Simulation summary

Q: What does r2SCAN+rVV10 give for orthorhombic SiP in Cmc21?
A: The magnetic moment per atom is 0.0 Bohr magnetons per atom.

Task: estimate the r²SCAN result for V2WCr3 in Cmmm, no. 65.
Answer: magnetic moment per atom 0.0 Bohr magnetons per atom